Calculated properties

Calculations on NbWMo2Si8 (P4/mmm) with HSE06 yield an energy of formation of -0.49 eV/atom.

With PET-OMat-S (machine-learned potential), we obtain for Cs$_3$LaLu$_2$S$_6$ (Cm, No. 8) a volume of 29.8 Å³/atom.

With PBEsol, we obtain for AgHg$_2$InS$_4$ (I$\bar{4}$2m, No. 121) an elastic constant C44 of 23.46 GPa, a Poisson's ratio (Hill average) of 0.381, a longitudinal speed of sound in a polycrystal of 3.615 km/s, a transverse speed of sound in a polycrystal of 1.583 km/s and an elastic Debye temperature of 183.0 K.

Calculations on LuInN$_2$ (I4$_1$/amd, No. 141) with MVS yield a hole mass (harmonic mean over directions) of 0.475 m_e.

With r2SCAN, we obtain for Ti$_2$VB$_6$ (P6/mmm, No. 191) a density of 4.731 g/cm³, a mean distance to the nearest neighbour of 1.936 Å, a lattice constant a of 5.216 Å, a lattice constant c of 3.151 Å and a mean distance from the V site to its 12 nearest neighbours of 2.340 Å.

Calculations on Na2Hf2O5 (C2/m) with r2SCAN yield an energy of formation of -2.98 eV/atom.

With HSEsol, we obtain for Sc$_3$ZnAl$_2$ (P4/mmm, No. 123) (+3% equibiaxial strain in (110), other strain components zero) a density of states within about 0.2 eV of the Fermi level of 0.417 states/eV per atom, an energy relative to the unstrained cell of 21.37 meV/atom and a mean in-plane stress, positive in tension of 5.721 GPa.

Calculations on Al$_5$Sb$_3$Se$_3$ (Pmm2, No. 25) with PBEsol yield a volume of 28.0 Å³/atom.

With HSEsol, we obtain for BaSrCdAs$_2$ (Cmc2$_1$, No. 36) a volume of 29.5 Å³/atom.

Calculations on HfSiS$_4$ (I4$_1$/amd, No. 141) with BEEF-vdW yield a volume of 21.1 Å³/atom.

Calculations on Al$_3$PAs$_2$ (Imm2, No. 44) with TASK (remark: doubtful) yield a mean electron mass of 0.31 m_e.

With HSE06, we obtain for BaPdCuGa (R3m, No. 160) a density of states within about 0.2 eV of the Fermi level of 0.543 states/eV per atom and a mean Fermi velocity of 5.719 10⁵ m/s.